DFT results

We ran r2SCAN+rVV10 on MgCd2ZnSe4 in I-4 and found that its calculated density is 5.00 g/cc, its energy relative to competing phases is 12 meV per atom and its cohesive energy is 3.05 eV/atom. We ran r²SCAN on Nd2Ni2In in P4/mbm and found that its calculated density is 8.04 g/cc, its energy relative to competing phases is 25 meV per atom and its total density of states (TDOS) at EF is 0.64 per eV per atom. When the (02-1) face of Sr8Zr7RuO24 in P-1 is calculated with r²SCAN, the ionization energy is 3.22 eV. When hollandite-type BaRu6O12 is calculated with r²SCAN, the mean atomic volume is 12.2 Å³ per atom. When Hf3ZrC2 in R-3m is calculated with r2SCAN+rVV10, the K0 is 142 GPa. We ran r²SCAN on LuIrSi in Pnma and found that its calculated density is 12.87 g/cc, its energy relative to competing phases is -86 meV per atom, its cohesive energy is 6.56 eV/atom and its total density of states (TDOS) at EF is 0.28 per eV per atom. When ZnAlAsSe in R3m is calculated with r2SCANh, the net spin moment is 0.00 μB/atom. We ran the study of adsorption in HSE06 (starting from r2SCAN's structures) on the (31-1) face of Zr4Zn2S in C2/m and found that its HSE06-calculated hydrogen adsorption energy ΔE_H is -1.27 eV, its HSE06-calculated nitrogen adsorption energy ΔE_N is -3.04 eV and its HSE06 adsorption energy difference ΔE_H* − ΔE_N* is 1.77 eV. When NdTa3O9 in P21/m is calculated with r²SCAN, the calculated density is 8.24 g/cc and the energy relative to competing phases is -6 meV per atom. We ran GGA-PBEsol on the (150) surface of Hf2CuN in Cmcm and found that its WF is 3.51 eV. We ran r²SCAN on the (10-11) face of Ba3CoN3 in P63/m and found that its WF is 2.00 eV. We ran r²SCAN on Cu2MgSiSe2S2 in C2 and found that its E_f is -0.74 eV/atom. When the (10-1) face of Ca3Ga2P4 in C2/c is calculated with r²SCAN, the ionization energy is 4.13 eV. We ran HSE on chalcopyrite CuAlS2 in I-42d and found that its Nv*K* for holes (HSE06) is 0.9, its HSE06 hole effective mass along the lightest direction is 0.97 m0, its maximum effective mass of holes over all directions with the HSE06 hybrid functional is 1.50 m0, its smallest HSE06-calculated vertical energy distance from the hole band to the next band near the VB edge is 0.10 eV, its assured valence-band Fermi surface complexity factor Nv*K* from HSE06 is 0.9 and its assured valence-band density of states effective mass at the HSE06 level is 1.19 m0. When Ca16Zr15TiO48 in P-1 is calculated with r2SCAN0, the calculated density is 4.65 g/cc and the energy relative to competing phases is 4 meV per atom. We ran r2SCANh on Mg16HfGe8Si7N32 in Cm and found that its E_f is -1.01 eV/atom. We ran r²SCAN on DyRhO3 in Pnma (remark: 4f moments left out) and found that its net spin moment is 0.00 μB/atom. When Mg2HgCdSe4 in Pmn21 is calculated with HSE, the calculated minimum direct energy gap is 2.06 eV. We ran RPBE on the (11-21) face of UNiZn in P-62m and found that its RPBE-calculated hydrogen adsorption energy ΔE_H* is -0.04 eV. When AgMg2F5 in Cmcm is calculated with r²SCAN, the calculated density is 4.22 g/cc, the energy relative to competing phases is 51 meV per atom and the cohesive energy is 4.46 eV/atom. We ran r2SCAN+rVV10 on AgZnGaTe3 in I-42d and found that its E_f is -0.37 eV/atom. When the (100) face of Sc2GeTe4 in C2/m is calculated with r2SCAN+rVV10 (remark: may be polar), the surface energy γ is 0.63 J m-2. When Sr2Au3As in Imm2 is calculated with r²SCAN, the calculated density is 9.27 g/cc, the energy relative to competing phases is 32 meV per atom, the cohesive energy is 3.67 eV/atom and the total density of states (TDOS) at EF is 0.20 per eV per atom. We ran r²SCAN on Mg3SeS2 in P-3m1 and found that its calculated energy gap is 2.66 eV.